With r2SCAN, we obtain for scheelite-type SrMoO<sub>4</sub> (space group I4<sub>1</sub>/a, No. 88) (at p = 12 GPa) (remark: doubtful) a hole eff. mass (directional harmonic avg.) of 2.262 m_0.
With WC, we obtain for monoclinic Ca<sub>4</sub>Sn<sub>2</sub>S<sub>3</sub>O<sub>5</sub> (space group Pm, No. 6) (under biaxial strain of +1% in the (001) plane) (remark: doubtful) a hole eff. mass (directional harmonic avg.) of 0.773 m_0.
With mBJ, we obtain for monoclinic Pb<sub>2</sub>BiNbO<sub>6</sub> (space group C2/m, No. 12) a hole eff. mass (directional harmonic avg.) of 0.514 m_0.
With PBEsol, we obtain for Ba3Mg4Zn2Sb6 (space group P31m) (-1.6% uniaxial strain along [11-20]) a hole eff. mass (directional harmonic avg.) of 0.180 m_0, an E<sub>strained</sub> − E<sub>unstrained</sub> of 1.524 meV/atom and a σ (uniaxial, tension positive) of -0.983 GPa.